Computed values

With r²SCAN, we obtain for Hg6Se5Te (P3m1, #156) (lattice fixed to that of Cd6Se5Te) an average distance from each atom to its closest neighbor of 2.673 angstrom and an average of the 4 shortest interatomic distances from the Hg site of 2.689 angstrom.
Calculations on K2PtAs2 (potassium platinum arsenide) (Cmcm, #63) (lattice fixed to that of K2PtP2) with HSE06 yield an average distance from each atom to its closest neighbor of 2.782 angstrom and an average of the 3 shortest interatomic distances from the As site of 2.468 angstrom.
Calculations on LuAlCO (P63mc) (on the lattice of ScAlCO) with r²SCAN yield an average distance from each atom to its closest neighbor of 1.928 angstrom and an average of the 6 shortest interatomic distances from the Lu site of 2.280 angstrom.
Calculations on CrCuSe4 (chromium copper selenide) (P2/m, #10) (lattice fixed to that of CrAuSe4) with r²SCAN yield an average distance from each atom to its closest neighbor of 2.432 angstrom and an average of the 4 shortest interatomic distances from the Cu site of 2.399 angstrom.
Calculations on In3AlP3Sb (Pmm2, #25) (+3% biaxial strain in (100), no Poisson relaxation) with HSE06 yield an average distance from each atom to its closest neighbor of 2.553 angstrom, a minimum first-shell coordination distance d_min of In of 2.591 angstrom and a maximum distance from In to its first-shell neighbors of 2.840 angstrom.
Calculations on GaPO4 (gallium(III) phosphate) (Cmcm, #63) (lattice fixed to that of GaVO4) with r²SCAN yield an average distance from each atom to its closest neighbor of 1.612 angstrom and an average of the 4 shortest interatomic distances from the P site of 1.563 angstrom.
With PBEsol, we obtain for GaAl2PSb2 (P3m1, #156) (lattice fixed to that of GaAl2PAs2) an average distance from each atom to its closest neighbor of 2.385 angstrom and an average of the 4 shortest interatomic distances from the Sb site of 2.487 angstrom.
Calculations on Ag3AsO4 (trisilver arsenate) (P-43n, #218) (+3% biaxial strain in (001), no Poisson relaxation) with r²SCAN yield an average distance from each atom to its closest neighbor of 1.967 angstrom, a minimum first-shell coordination distance d_min of Ag of 2.372 angstrom and a maximum distance from Ag to its first-shell neighbors of 2.478 angstrom.